First-principles data

compound & symmetry & functional & remark & ratio of bulk modulus to shear modulus & longitudinal acoustic velocity [km/s] & speed of sound (transverse waves) [km/s] & average acoustic velocity [km/s] & Debye temperature θD [K] & minimum lattice thermal conductivity κ_min [W/(m·K)] \\
\hline
tetragonal Ti₂FeCo₂IrAl₂ & P4̄m2 & r2SCAN & metallic, and in good metals electrons carry most of the heat & 1.70 & 6.27 & 3.60 & 4.00 & 509 & 1.4 \\
Hf4Cu2S & C2/m & r2SCAN & metallic, and in good metals electrons carry most of the heat & 2.27 & 4.40 & 2.32 & 2.59 & 294 & 0.73 \\